First-principles data

[LDA] LuNi2Ge2 (I4/mmm) (remark: doubtful: it includes the strain energy of another functional's geometry): formation energy from the elements = -0.7 eV/atom
[GGA-PBEsol] zinc blende AlP: isotropic average of the lattice thermal conductivity tensor at 300 K = 84.24 W/mK, mean phonon thermal conductivity κph at 300 K, excluding phonon-isotope scattering = 84.24 W/mK; vs measured: thermal conductivity 0.9 W/(cm K) (zincblende)